compound & symmetry & case & theory & remark & surface energy per unit area [J m-2] & experiment \\
\hline
monoclinic CoP₂ (100) surface & P2₁/c & film 10.1 angstroms in thickness & GGA-PBEsol & doubtful: it includes the strain energy of another functional's geometry & 1.42 & - \\
monoclinic ordered W₀.₅Mo₀.₅Si₂ (100) surface & C2/m & film 7.8 angstroms in thickness & GGA-PBEsol & - & 2.67 & - \\
monoclinic ordered Ga₀.₅Al₀.₅Sb (010) surface & Cm & film 11.0 angstroms in thickness & GGA-PBEsol & doubtful: it includes the strain energy of another functional's geometry & 0.48 & - \\
monoclinic Hf₂TiMoC₄ (010) surface & C2/m & film 4.7 angstroms in thickness & GGA-PBE & doubtful: it includes the strain energy of another functional's geometry & 3.31 & - \\
Si2CGe & R3m & (11-20) surface, 3.6 Å film & PW91 & doubtful: it includes the strain energy of another functional's geometry & 0.82 & - \\
rhombohedral Ca₂N (112̄0) surface & R3̄m & film 3.6 angstroms in thickness & GGA-PBEsol & - & 0.68 & - \\
trigonal ordered In₀.₅Ga₀.₅N (112̄0) surface & P3m1 & film 10.1 angstroms in thickness & PET-OMat-S+D3(BJ) (machine-learned potential) & - & 1.54 & - \\
MgYTl & P-62m & (10-10) surface, 19.6 Å film & DFT-LDA & doubtful: it includes the strain energy of another functional's geometry & 1.44 & - \\
tetragonal KAg₂SbTe₄ (100) surface & I4̄2m & film 7.3 angstroms in thickness & RPBE & doubtful: it includes the strain energy of another functional's geometry & 0.07 & - \\
low cristobalite (SiO₂) & - & (100) face, film 5.0 angstroms in thickness & MACE-MPA-0 (machine-learned potential) & - & 0.66 & SiO2 (amorphous): mean surface energy 0.26 J/m² (siloxane (Si-O-Si) surface) \\
zinc-blende CdSe (110) surface & - & film 11.0 angstroms in thickness & bond-order (force field) & - & 0.75 & - \\
orthorhombic HfGeO₄ (100) surface & Cmmm & film 12.9 angstroms in thickness & MACE-MPA-0 (machine-learned potential) & - & 0.66 & - \\
orthorhombic ordered Ga₀.₂Al₀.₈Sb (100) surface & Imm2 & film 6.5 angstroms in thickness & GGA-PBEsol & - & 0.65 & - \\
polar orthorhombic ZrO₂ (100) surface & - & film 10.5 angstroms in thickness & GGA-PBE & doubtful: it includes the strain energy of another functional's geometry & 1.13 & ZrO2 (phase not stated): mean surface energy 0.6 J/m² \\
B2 ScCd (110) surface & - & film 14.8 angstroms in thickness & GGA-PBE & doubtful: it includes the strain energy of another functional's geometry & 1.12 & - \\
vacancy-ordered double perovskite Rb₂PdCl₆ (111) surface & - & film 17.1 angstroms in thickness & PET-OMAD-S (machine-learned potential) & - & 0.07 & - \\
trigonal CuSi₂P₃ (112̄0) surface & P3m1 & film 7.5 angstroms in thickness & GGA-PBE & - & 0.53 & - \\
monoclinic Li₂VO₃ (010) surface & Cc & film 4.2 angstroms in thickness & MACE-MPA-0 (machine-learned potential) & - & 1.04 & - \\
trigonal CoCu (101̄0) surface & P3̄m1 & film 4.3 angstroms in thickness & GGA-PBEsol & - & 2.16 & - \\
karrooite (MgTi₂O₅) & - & (001) face, film 5.1 angstroms in thickness & GGA-PBE & - & 1.13 & - \\
Pd2AuSn2 & P3m1 & (11-20) surface, 6.7 Å film & GGA-PBEsol & - & 0.94 & - \\
orthorhombic CdHgZnTe₃ (010) surface & Imm2 & film 4.5 angstroms in thickness & GGA-PBEsol & - & 0.21 & - \\
orthorhombic Al₃P₂As (100) surface & Imm2 & film 7.8 angstroms in thickness & DFT-LDA & - & 1.00 & - \\
rutile CrO₂ (100) surface & - & film 6.7 angstroms in thickness & PET-OMat-S (machine-learned potential) & - & 1.23 & - \\
ZrFePdSi2 & I-4m2 & (100) surface, 3.9 Å film & GGA-PBE & doubtful & 1.88 & - \\
B1 RbCl (001) surface & - & film 6.7 angstroms in thickness & GGA-PBE & - & 0.10 & - \\
orthorhombic ZrNb₃ (010) surface & Cmmm & film 4.8 angstroms in thickness & MACE-MPA-0 (machine-learned potential) & - & 1.74 & - \\
rock-salt SnSe (110) surface & - & film 18.9 angstroms in thickness & GGA-PBE & doubtful: it includes the strain energy of another functional's geometry & 0.29 & - \\
monoclinic AlAsN₂O (010) surface & Cc & film 11.6 angstroms in thickness & SevenNet-0 (machine-learned potential) & - & 1.44 & - \\
In2S3 & R-3c & (0001) surface, 8.8 Å film & RPBE & doubtful: it includes the strain energy of another functional's geometry & -0.07 & - \\
Cu2GeSe3 & Cc & (010) surface, 11.7 Å film & MACE-MPA-0 (machine-learned potential) & - & 0.37 & - \\
tetragonal WSi₂ (100) surface & - & film 6.5 angstroms in thickness & GGA-PBE & - & 2.70 & - \\